At the DFT-r2SCAN level, Sn5Fe2La4 (#2) shows a computed energy band gap of 0.00 eV.
At the DFT-HSE06 level, CeLi2Se3 (#12) shows a computed energy band gap of 1.82 eV.
According to DFT-r2SCAN, GaIr6Fe (#123) has a computed energy band gap of 0.00 eV.
According to DFT-HSE06, C12H10Hg (P21/c) has a computed energy band gap of 4.71 eV.
At the DFT-HSE06 level, V2LiCs3Cl9 (#12) shows a computed energy band gap of 0.58 eV.
At the DFT-HSE06 level, CsUVO6 (P21/c) shows a computed energy band gap of 3.91 eV.
According to DFT-HSE06, C5H7ClN2O3S (#14) has a computed energy band gap of 5.09 eV.
At the DFT-HSE06 level, Ti3Y4O12 (#2) shows a computed energy band gap of 4.47 eV.